First-principles data

We ran r2SCAN meta-GGA on C_i near the SiO$_2$/4H-SiC(0001) and (000-1) interfaces (structure model 3) (4.8 Å into the amorphous SiO2 from interface 1, the Si face, (0001), of 4H-SiC against SiO2, bonded to 1 O + 1 Si at charge +2, bonded to 1 O + 2 Si at charge -2) (remark: one site in one model; a metastable level in HSE06; includes a wider rearrangement of the stack; the defect moves or rebonds away from this site; its depth differs with its charge; the same calculation in HSE06 missed its lab check) and found that its trap energy E$_T$ − E$_V$ for the +2/+1 transition, with E$_V$ of 4H-SiC is 0.44 eV.